Computed values

r²SCAN+D3(BJ) run on Y2Sc2InN5 (space group R3m) finished: energy of formation = -1.7 eV per atom
r²SCAN+rVV10 run on Mg2ZnIn (space group Cmmm) finished: energy of formation = 0.0 eV per atom